Ga2PSb in Pmc21 / PBEsol / Debye temperature from elastic constants: 319.2 K
Ba3Au3Ag2 intermetallic in Cmcm, #63, (0 1 0) facet, 11.6 Å slab / HSE06 (remark: doubtful: it includes the strain energy of another functional's geometry) / surface energy: 0.41 J m-2
CdHg3S4 in Pmn21 / r2SCAN / cell parameter a: 8.380 Å / unit-cell parameter b: 7.259 Å / c: 6.838 Å
Hf2ZrTi2S10 in C2/m, sheet, 2 layers / LDA / electron affinity: 5.93 eV
MgPSe3 in R-3, sheet, 1 layer / r²SCAN+rVV10 / electron band mass: 0.43 m_0
Ti2FeIr intermetallic in Fm-3m, #225, (1 1 0) facet, 4.3 Å slab / PBEsol+DMFT / highest long-lived on-site d-electron moment in the paramagnetic (PM) phase: 0.276 Bohr magnetons / largest instantaneous d-shell magnetic moment: 1.833 Bohr magnetons / m*/m_band: 1.260
InAlSe2 (indium aluminum selenide) in C2/c, #15, (0 0 1) facet, 9.8 Å slab / r2SCAN / surface energy: 0.46 J m-2
MoNiB2 (molybdenum nickel boride) in Pnma, #62, (0 0 1) facet, 13.4 Å slab / r²SCAN-L / WF: 4.51 eV
Au2SnBi2 intermetallic in P2_1/m, #11 / MACE-MPA-0 (machine-learned potential) / atomic volume: 27.4 Å³/atom
MgZrN2 (magnesium zirconium nitride) in Pnma, #62, (0 0 1) facet, 11.1 Å slab / r2SCAN / ionisation energy: 3.72 eV
Ni5O8 (nickel oxide) in R-3m, #166 / PBEsol (remark: doubtful) / cell parameter a: 5.632 Å / c: 14.10 Å
Nb3MoCN2 in Immm, (100) surface, 4.4 Å film / HSE06 (remark: doubtful: it includes the strain energy of another functional's geometry) / surface energy: 1.67 J m-2